Simulation summary

Compound & Symmetry & System & Theory & Remark & Result \\
\hline
an extra Rh atom in amorphous WSi2 & - & relaxed from the largest voids, mean over sites & r2SCAN meta-GGA & a learned potential made the glass & atoms-in-molecules (AIM) charge on Rh in its relaxed site -1.06 e; V$_{Bader}$(Rh) at the energy minimum 17.3 Å3; on-site magnetic moment of rhodium in its relaxed configuration 0.0 μ_B; shortest interatomic distance from Rh after relaxation 2.37 Å \\
niobium monocarbide (NbC) & Fm$\bar{3}$m, No. 225 & cobalt impurity atoms dissolved, chemical potentials bounded by the elemental phases or spontaneous vacancy formation, competing compounds not considered & r2SCAN meta-GGA & this method missed its lab check; this route is in doubt & Q (V_Nb mechanism, equilibrium, Nb-rich, from the most stable site) 6.93 eV; equilibrium E$_{a}$ for C-vacancy-assisted diffusion from the ground-state site, Nb-rich 2.84 eV; equilibrium E$_{a}$ for Nb-vacancy-assisted diffusion from the ground-state site, C-rich 6.87 eV; Q (V_C mechanism, equilibrium, C-rich, from the most stable site) 3.03 eV \\
NbSiAs & P4/nmm, No. 129 & structure optimized with r2SCAN & HSE06 + Boltzmann transport with a constant relaxation time & the same calculation in r2SCAN missed its lab check on Hall coefficients for a constant mean free path; the mean Hall coefficient's sign depends on the scattering that is assumed & weak-field ordinary Hall coefficient at 295 K with the magnetic field along the a axis -14.4 ×10⁻¹⁰ m³/C; ordinary weak-field Hall coefficient at 295 K with the field along the c axis (negative for electron-like carriers) -11.1 ×10⁻¹⁰ m³/C; 295 K ordinary Hall coeff. (low field, avg. over directions, − for electrons, + for holes) -13.3 ×10⁻¹⁰ m³/C \\
α-cristobalite SiO$_{2}$ cut along the (101) plane and hydroxylated to 4.9 Q³ Si–OH groups per nm² & - & etch step (*O)3SnF + HCl(g) → (*O)2SnClF···*OH (HCl adding across the Sn-O back bond; Sn in place of the reacting Si atom), computational cell spanning 1.63 nm² in the surface plane & HSE06-D3(BJ)//r2SCAN+rVV10 with a CCSD(T) cluster correction & r2SCAN+rVV10 missed its lab check on barriers & forward barrier from the adsorbed state 0.44 eV; relative TS energy (separated reactants = 0) -0.03 eV; E$_{a}$,rev 0.89 eV \\